Calculated properties

TaNbN2 [Pmm2]
functional: MACE-MPA-0 (machine-learned potential)
bulk elastic modulus: 410 GPa